DFT results

According to HSE06, Ga3In2As5 (010) (space group No. 8) (8.2 Å film) has a valence band maximum below the vacuum level of 5.36 eV.